Computed values

An O atom (bonded to 2 In and 1 Ga at 1.85 to 2.07 Å) in amorphous In-Ga-Zn oxide (In:Ga:Zn = 3:1:2) (defect-free, quenched sample 1) was studied in r2SCAN (remark: such values missed their lab check; a learned potential made the glass), where its electric quadrupole coupling constant C_Q of the O-17 nucleus equals 3.11 MHz and its EFG asymmetry parameter η equals 0.54.

An O atom (bonded to 3 Ga; to 1 In and 2 Ga without the defect; 3.36 Å from the defect) at an O vacancy (charge +2; the missing O was bonded to 1 In, 1 Ga and 1 Zn; nearest metals In at 2.4 Å, Zn at 2.4 Å, Ga at 3.2 Å, Ga at 3.3 Å and In at 3.4 Å) in amorphous 1:3:2 indium-gallium-zinc oxide was studied in LAK on r2SCAN geometries (remark: such values missed their lab check; a learned potential made the glass; includes a lasting rearrangement of the glass; the sign means little, as η is near 1), where its electric quadrupole coupling constant C_Q of the O-17 nucleus equals 5.20 MHz.

Within r2SCAN, an O atom (bonded to 3 In and 1 Zn; 3.40 Å from the defect) at an O vacancy (charge 0; the missing O was bonded to 3 In and 1 Ga; nearest metals In at 1.7 Å, Ga at 1.8 Å, In at 2.4 Å, In at 2.6 Å and Zn at 3.3 Å) in underdense amorphous InGaZnO4 of density 5.53 g/cm³ (remark: such values missed their lab check; a learned potential made the glass) is found to have an electric quadrupole coupling constant C_Q of the O-17 nucleus of -1.47 MHz and an EFG asymmetry parameter η of 0.70.

An O atom (bonded to 2 In and 1 Ga; 2.49 Å from the defect) at interstitial H (charge +1; as a hydroxyl; nearest metals Ga at 2.4 Å, In at 2.7 Å, Ga at 2.8 Å, Ga at 3.0 Å and In at 3.2 Å) in a-In-Ga-O (cation ratio In:Ga = 2:1) was studied in LAK on r2SCAN geometries (remark: such values missed their lab check; a learned potential made the glass), where its electric quadrupole coupling constant C_Q of the O-17 nucleus equals 5.56 MHz.

Within HSE06 on r2SCAN geometries, an O atom (bonded to 3 In and 1 Zn at 2.06 to 2.35 Å) in a-In-Zn-O (cation ratio In:Zn = 2:1) (no defects, quench #2) (remark: such values missed their lab check; a learned potential made the glass) is found to have an electric quadrupole coupling constant C_Q of the O-17 nucleus of 4.45 MHz.

An O atom (bonded to 3 Ga; 3.87 Å from the defect) at interstitial H (charge +1; as a hydroxyl; nearest metals In at 2.4 Å, Ga at 2.5 Å, In at 2.6 Å, Ga at 3.0 Å and Ga at 3.4 Å) in a-In-Ga-O (cation ratio In:Ga = 1:5) was studied in HSE06 on r2SCAN geometries (remark: such values missed their lab check; a learned potential made the glass), where its electric quadrupole coupling constant C_Q of the O-17 nucleus equals 6.29 MHz.

An O atom (bonded to 2 In and 2 Zn; 3.24 Å from the defect) at interstitial H (charge -1; as H on metal; nearest metals Ga at 1.8 Å, In at 2.0 Å, Zn at 2.5 Å, In at 3.1 Å and Ga at 3.2 Å) in amorphous 2:1:1 indium-gallium-zinc oxide was studied in LAK on r2SCAN geometries (remark: such values missed their lab check; a learned potential made the glass; usually not the lowest form at this charge; the sign means little, as η is near 1), where its electric quadrupole coupling constant C_Q of the O-17 nucleus equals 1.78 MHz.

Within HSE06 on r2SCAN geometries, an O atom (bonded to 2 In, 1 Ga and 1 Zn; 3.92 Å from the defect) at an O vacancy holding one H (charge -1; as H on metal; the missing O was bonded to 1 Ga and 2 Zn; nearest metals Ga at 1.9 Å, Zn at 2.0 Å, Zn at 2.5 Å, Zn at 3.5 Å and Zn at 3.6 Å) in amorphous In-Ga-Zn oxide (In:Ga:Zn = 1:1:4) (remark: such values missed their lab check; a learned potential made the glass; metals trap two of the electrons, and in HSE06 such forms are almost never as stable as charge +1; includes a lasting rearrangement of the glass) is found to have an electric quadrupole coupling constant C_Q of the O-17 nucleus of 3.37 MHz.

Within r2SCAN, an O atom (bonded to 4 In at 2.12 to 2.22 Å) (the lower in coupling of 2 such) in glassy In2O3 (no defects, quench #3) (remark: such values missed their lab check; a learned potential made the glass) is found to have an electric quadrupole coupling constant C_Q of the O-17 nucleus of -2.50 MHz and an EFG asymmetry parameter η of 0.05.

An O atom (bonded to 2 Ga and 1 Zn; to 2 Ga and 2 Zn without the defect; 1.96 Å from the defect) at interstitial H (charge +1; as a hydroxyl; nearest metals Ga at 2.4 Å, Zn at 2.5 Å, In at 2.5 Å, Zn at 2.7 Å and In at 2.7 Å) in amorphous 4:2:3 indium-gallium-zinc oxide was studied in r2SCAN (remark: such values missed their lab check; a learned potential made the glass), where its electric quadrupole coupling constant C_Q of the O-17 nucleus equals 3.76 MHz and its EFG asymmetry parameter η equals 0.79.

Within r2SCAN, an O atom (bonded to 2 In and 2 Zn; 3.16 Å from the defect) at an O vacancy holding one H (charge +1; as H on metal; the missing O was bonded to 1 In and 3 Zn; nearest metals Zn at 1.9 Å, Zn at 1.9 Å, Zn at 2.5 Å, In at 2.7 Å and In at 3.3 Å) in a-In-Zn-O (cation ratio In:Zn = 1:3) (remark: such values missed their lab check; a learned potential made the glass; the structure isn't a minimum in HSE06; the sign means little, as η is near 1) is found to have an electric quadrupole coupling constant C_Q of the O-17 nucleus of 1.66 MHz and an EFG asymmetry parameter η of 0.98.

Within HSE06 on r2SCAN geometries, an O atom (bonded to 1 In, 1 Ga and 1 Zn; 3.62 Å from the defect) at an O vacancy holding one H (charge -1; as H on metal; the missing O was bonded to 1 In, 1 Ga and 2 Zn; nearest metals Zn at 2.1 Å, In at 2.3 Å, Zn at 2.3 Å, Ga at 2.5 Å and Ga at 3.4 Å) in amorphous 1:1:2 indium-gallium-zinc oxide (remark: such values missed their lab check; a learned potential made the glass; metals trap two of the electrons, and in HSE06 such forms are almost never as stable as charge +1; includes a lasting rearrangement of the glass) is found to have an electric quadrupole coupling constant C_Q of the O-17 nucleus of 4.74 MHz.

An O atom (neighbours Zn at 1.99 Å (which has 4 O), In at 2.12 Å (6 O), In at 2.16 Å (5 O), In at 2.34 Å (5 O); 2.47 Å from the defect) at interstitial H (charge -1; as H on metal; nearest metals In at 1.9 Å, In at 2.1 Å, In at 2.9 Å, In at 3.2 Å and In at 3.7 Å) in amorphous In-Ga-Zn oxide (In:Ga:Zn = 3:1:1) was studied in LAK on r2SCAN geometries (remark: such values missed their lab check; a learned potential made the glass; usually not the lowest form at this charge; includes a lasting rearrangement of the glass), where its electric quadrupole coupling constant C_Q of the O-17 nucleus equals 4.24 MHz and its EFG asymmetry parameter η equals 0.10.

Within r2SCAN, an O atom (bonded to 2 In and 1 Zn; to 2 In and 2 Zn without the defect; 2.70 Å from the defect) at interstitial H (charge -1; as H on metal; nearest metals Zn at 1.6 Å, Zn at 1.7 Å, Zn at 2.7 Å, Zn at 2.7 Å and Zn at 2.8 Å) in a-In-Zn-O (cation ratio In:Zn = 1:5) (remark: such values missed their lab check; a learned potential made the glass; usually not the lowest form at this charge; the sign means little, as η is near 1) is found to have an electric quadrupole coupling constant C_Q of the O-17 nucleus of 4.41 MHz and an EFG asymmetry parameter η of 0.90.

Within HSE06 on r2SCAN geometries, an O atom (bonded to 1 In and 2 Ga; 3.88 Å from the defect) at interstitial H (charge +1; as a hydroxyl; nearest metals Ga at 2.4 Å, In at 2.7 Å, Ga at 2.8 Å, In at 2.9 Å and In at 3.1 Å) in amorphous In-Ga oxide (In:Ga = 1:1) (remark: such values missed their lab check; a learned potential made the glass; includes a lasting rearrangement of the glass) is found to have an electric quadrupole coupling constant C_Q of the O-17 nucleus of 6.43 MHz.

An O atom (bonded to 1 In and 3 Zn; 3.49 Å from the defect) (the higher in coupling of 2 such) at an O vacancy holding one H (charge -1; as H on metal; the missing O was bonded to 2 In and 2 Zn; nearest metals Zn at 1.8 Å, In at 2.0 Å, Zn at 2.3 Å, In at 2.7 Å and In at 3.7 Å) in amorphous 5:1:6 indium-gallium-zinc oxide was studied in LAK on r2SCAN geometries (remark: such values missed their lab check; a learned potential made the glass; it may ionize in a larger cell; metals trap two of the electrons, and in HSE06 such forms are almost never as stable as charge +1), where its electric quadrupole coupling constant C_Q of the O-17 nucleus equals 2.62 MHz.